{"compound": "amorphous 1:2:1 indium-gallium-zinc oxide", "system": "O atom (neighbours Ga at 1.88 Å (which has 4 O), Zn at 1.92 Å (4 O), Zn at 1.95 Å (4 O)), quenched structure 4, no defects, broadening of 1 eV, energy axis shifted so the ZnO peak matches experiment", "method": "LAK with a full core hole on r²SCAN geometries", "remark": "such values missed their lab check; a learned potential made the glass", "photon energy at which the O K-edge absorption cross section first reaches 0.25 Mb [eV]": 531.85, "O K-edge XAS centroid (528–548 eV) [eV]": 538.69, "O K-edge XAS peak position (1st of 2 peaks) [eV]": 533.5, "energy of the 2nd of 2 maxima in the oxygen K-edge X-ray absorption spectrum [eV]": 539.7}
{"compound": "amorphous InGaZnO4", "system": "O atom (of a hydroxyl; neighbours Ga at 2.09 Å (which has 5 O), In at 2.11 Å (5 O), Zn at 2.23 Å (5 O); H at 0.991 Å; 0.99 Å from the defect) at interstitial H (charge +1; as a hydroxyl; nearest metals In at 2.5 Å, Ga at 2.6 Å, Ga at 2.7 Å, Zn at 2.7 Å and In at 3.0 Å), 1 eV line broadening, absolute energy scale set by the measured peak of ZnO", "method": "r²SCAN with half a core hole", "remark": "such values missed their lab check; a learned potential made the glass", "photon energy at which the O K-edge absorption cross section first reaches 0.25 Mb [eV]": 533.16, "O K-edge XAS centroid (528–548 eV) [eV]": 539.87, "O K-edge XAS peak position (1st of 2 peaks) [eV]": 538.0, "energy of the 2nd of 2 maxima in the oxygen K-edge X-ray absorption spectrum [eV]": 540.6}
{"compound": "amorphous 5:1:3 indium-gallium-zinc oxide", "system": "O atom (neighbours Zn at 1.91 Å (which has 4 O), In at 2.10 Å (5 O), Zn at 2.19 Å (5 O), In at 2.34 Å (6 O)), quenched structure 4, no defects, broadening of 1 eV, energy axis shifted so the ZnO peak matches experiment", "method": "r²SCAN with a full core hole", "remark": "such values missed their lab check; a learned potential made the glass", "photon energy at which the O K-edge absorption cross section first reaches 0.25 Mb [eV]": 531.38, "O K-edge XAS centroid (528–548 eV) [eV]": 538.47, "O K-edge XAS peak position (1st of 4 peaks) [eV]": 534.5, "energy of the 2nd of 4 maxima in the oxygen K-edge X-ray absorption spectrum [eV]": 539.3, "photon energy at the 3rd of 4 O K-edge absorption maxima [eV]": 541.9, "oxygen K-edge absorption peak energy (4th of 4 peaks) [eV]": 543.8}
{"compound": "amorphous In-Ga-Zn oxide (In:Ga:Zn = 10:1:1)", "system": "O atom (neighbours Zn at 2.04 Å (which has 5 O), In at 2.08 Å (5 O), In at 2.09 Å (6 O)), defect-free, quenched sample 3, rearranged to a lower form, 1 eV broadening, energy scale calibrated to ZnO's measured peak", "method": "r²SCAN with a full core hole", "remark": "such values missed their lab check; a learned potential made the glass", "photon energy at which the O K-edge absorption cross section first reaches 0.25 Mb [eV]": 530.92, "O K-edge XAS centroid (528–548 eV) [eV]": 538.24, "O K-edge XAS peak position (1st of 3 peaks) [eV]": 532.4, "energy of the 2nd of 3 maxima in the oxygen K-edge X-ray absorption spectrum [eV]": 536.2, "photon energy at the 3rd of 3 O K-edge absorption maxima [eV]": 538.2}
{"compound": "indium zinc oxide (amorphous, 1 In per 3 Zn)", "system": "O atom (neighbours Zn at 1.94 Å (which has 4 O), Zn at 2.00 Å (4 O), In at 2.12 Å (6 O), In at 2.15 Å (6 O)), quenched structure 4, no defects, broadening of 1 eV, energy axis shifted so the ZnO peak matches experiment", "method": "r²SCAN with a full core hole", "remark": "such values missed their lab check; a learned potential made the glass", "photon energy at which the O K-edge absorption cross section first reaches 0.25 Mb [eV]": 532.41, "O K-edge XAS centroid (528–548 eV) [eV]": 538.52, "O K-edge XAS peak position (1st of 2 peaks) [eV]": 534.3, "energy of the 2nd of 2 maxima in the oxygen K-edge X-ray absorption spectrum [eV]": 538.2}
{"compound": "amorphous Ga2O3", "system": "O atom (neighbours Ga at 1.87 Å (which has 4 O), Ga at 1.91 Å (4 O), Ga at 1.94 Å (4 O); 2.06 Å from the defect) at an O vacancy (charge +2; the missing O was bonded to 3 Ga; nearest metals Ga at 1.9 Å, Ga at 2.0 Å, Ga at 2.1 Å, Ga at 2.7 Å and Ga at 2.9 Å), 1 eV broadening, energy scale calibrated to ZnO's measured peak", "method": "r²SCAN with half a core hole", "remark": "such values missed their lab check; a learned potential made the glass", "photon energy at which the O K-edge absorption cross section first reaches 0.25 Mb [eV]": 532.89, "O K-edge XAS centroid (528–548 eV) [eV]": 539.11, "O K-edge XAS peak position (1st of 3 peaks) [eV]": 535.0, "energy of the 2nd of 3 maxima in the oxygen K-edge X-ray absorption spectrum [eV]": 537.5, "photon energy at the 3rd of 3 O K-edge absorption maxima [eV]": 547.1}
{"compound": "amorphous In-Ga-Zn oxide (In:Ga:Zn = 3:1:1)", "system": "mean spectrum of 8 random O atoms, defect-free, quenched sample 2, 1 eV broadening, energy scale calibrated to ZnO's measured peak", "method": "r²SCAN with half a core hole", "remark": "such values missed their lab check; a learned potential made the glass", "photon energy at which the O K-edge absorption cross section first reaches 0.25 Mb [eV]": 531.40, "O K-edge XAS centroid (528–548 eV) [eV]": 538.50, "O K-edge XAS peak position (1st of 2 peaks) [eV]": 533.5, "energy of the 2nd of 2 maxima in the oxygen K-edge X-ray absorption spectrum [eV]": 538.7}
{"compound": "indium zinc oxide (amorphous, 1 In per 1 Zn)", "system": "O atom (neighbours Zn at 1.92 Å (which has 4 O), In at 2.15 Å (6 O), In at 2.18 Å (6 O), In at 2.26 Å (6 O)), quenched structure 4, no defects, broadening of 1 eV, energy axis shifted so the ZnO peak matches experiment", "method": "r²SCAN with half a core hole", "remark": "such values missed their lab check; a learned potential made the glass", "photon energy at which the O K-edge absorption cross section first reaches 0.25 Mb [eV]": 531.76, "O K-edge XAS centroid (528–548 eV) [eV]": 538.75, "O K-edge XAS peak position (1st of 3 peaks) [eV]": 534.4, "energy of the 2nd of 3 maxima in the oxygen K-edge X-ray absorption spectrum [eV]": 538.1, "photon energy at the 3rd of 3 O K-edge absorption maxima [eV]": 541.0}